According to r2SCAN+D3(BJ), HfZrCS (P6̄m2) has a density of states N(E) averaged over approximately E_F ± 0.4 eV of 0.208 states/eV per atom.
According to rVV10, CaMgAu5 (I-4m2) has a density of states N(E) averaged over approximately E_F ± 0.4 eV of 0.350 states/eV per atom.
At the DFT-r2SCAN level, the point defect Y_Sc (site 2 of 2) in Sc₈GeAs₅ (I4̄) (1 in 16) shows a density of states N(E) averaged over approximately E_F ± 0.4 eV of 0.857 states/eV per atom.
At the DFT-PBEsol level, HfZr₂Ti₂N₅ (I4mm) shows a density of states N(E) averaged over approximately E_F ± 0.4 eV of 0.395 states/eV per atom.